Simulation summary

Crystal  Space group  Case  Functional  Remark  Result  experiment
PbCdSSe  R3m  (11-20) surface plane, 10.6 Å film  PBE0@PBE  -  ionization energy 6.15 eV  -
InGaSe2  R3m  nanosheet, 3 layers  revPBE+D3(BJ)  -  cleavage energy 0.51 J/m2  -
CaCo2P2  I4/mmm  -  DFT (LDA)  -  calculated band gap 0.00 eV  -
InAl3Ga2N6  Pm  -  DFT (LDA)  doubtful: it includes the strain energy of another functional's geometry  energy of formation -1.06 eV/atom  -
Ba2SnAs2  Cmc21  -  PET-MAD-S 1.6 (machine-learned potential)  -  shear modulus (Hill average) 18.48 GPa; Young's modulus (Hill average) 47.13 GPa; highest zone-centre vibration of the computed cell 188.0 cm⁻¹; Poisson's ratio (Hill average) 0.275; longitudinal speed of sound in a polycrystal 3.316 km/s; transverse speed of sound in a polycrystal 1.847 km/s  -
orthorhombic PbO  -  -  PBE+D3(BJ)  -  hole mass (harmonic mean over directions) 2.204 m_e  -
hexagonal close-packed Ti  -  -  DFT-PBE  -  density of states within about 0.2 eV of the Fermi level 1.056 states/eV per atom  -
Sn3S4Se2  Cm  nanosheet, 2 layers  vdW-DF-cx  doubtful  electron affinity 5.41 eV  -
YInGa4Sc2N8  I-4m2  -  DFT-PBEsol  -  volume 13.3 Å³/atom  -
NaBiSO  I41md  -  HSE06@PBE  -  calculated band gap 0.85 eV  -
TiPtS2Se2  P-3m1  Fe on the Ti site, 1 in 4  SCAN  -  density of states within about 0.4 eV of the Fermi level 0.324 states/eV per atom; spin polarisation near the Fermi level -3.60 %; net spin moment of the cell 4.866 μB; largest spin moment on one atom 3.585 μB  -
FeB-type TiSi  -  (001) surface plane, 10.0 Å film  DFT-PBE  -  density of states within about 0.2 eV of the Fermi level 0.870 states/eV per atom  -
TiNi2Al  Fm-3m  -  DFT-PBE  -  calculated band gap 0.00 eV  band gap 0 eV (Heusler, a metal, no gap)
Cs2Mg2Br3I3  P-6m2  Al on the Mg site, 1 in 6  DFT-PBEsol  -  net spin moment of the cell 0.997 μB; largest spin moment on one atom 0.235 μB  -
Mg3As2  P42/nmc  neutral Mg vacancy (site 3 of 3), 40-atom cell  DFT-PBEsol  -  calculated widest gap near the Fermi level 1.154 eV; calculated gap between filled and empty levels 0.000 eV  undoped Mg3As2 (cubic, Ia-3): band gap 2.6 eV
Ti4CN3  R-3m  neutral vacancy on the C sublattice, 32-atom cell  optB88-vdW  -  density of states within about 0.4 eV of the Fermi level 0.400 states/eV per atom  -